Computed values

formula, symmetry, case, functional, remark, mean phonon-defect scattering rate (2 THz) [ns⁻¹], mean phonon-defect scattering rate (3 THz) [ns⁻¹], mean phonon-defect scattering rate (4 THz) [ns⁻¹], mean phonon-defect scattering rate (6 THz) [ns⁻¹], mean phonon-defect scattering rate (8 THz) [ns⁻¹], mean phonon-defect scattering rate (12 THz) [ns⁻¹]
4H-carborundum, "P6_3mc, no. 186", "oxygen at the carbon position (OC), 4H polytype, hexagonal (h) C site, neutral, O relaxed off the site, 1e20 defects/cm³", r²SCAN + T-matrix and Boltzmann transport, "this method missed its lab check; rough, as a distortion around the defect is nearly unstable", 19, 460, 58, 100, 110, 97
AlN (aluminium nitride), -, "tungsten at the aluminum position (WAl), charge +1, 2 unpaired electrons, no free-carrier scattering, 1e20 defects/cm³", PBEsol (partly with r²SCAN force constants) + T-matrix and Boltzmann transport, the same calculation in r2SCAN missed its lab check on dopants that give free carriers; the defect's scattering is probably a little low; leaves out scattering by the defect's spin or reorientation, 27, 230, 280, 88, 100, 97